Computed values

crystal, symmetry, functional, result
La4Li6Se7, R-3m, r²SCAN+rVV10, magnetization M 0.0 Bohr magnetons per atom
V2ReMn, P4/mmm, DFT-r2SCAN, maximum local moment m_max 2.76 μ_B; μ_0M 0.07 T; absolute DOS spin polarization at E_F 31 %